HISS run on AgAu2Zn (P4/mmm), pressure: 12 GPa finished: theoretical band gap = 0.00 eV